Computed values

formula  system  method  remark  shortest bond length O-Hf [Å]  longest bond length O-Hf [Å]  bond length O-Sn (to the adsorbate) [Å]
hydroxylated monoclinic HfO2(-111), with 2.3 terminal OH, 2.3 bridging OH and 2.3 H2O per nm²  surface O atom (bonded to 3 Hf, and to Sn of the adsorbate; 1.6 Å below the adsorbate-free surface's top heavy atom) beside the adsorbed product of the step O-H* + Sn(NMe2)4 → O-Sn(NMe2)3* + HNMe2, coverage 0.76 per nm²  r2SCAN+rVV10  the product may have lower forms  2.09  2.42  2.29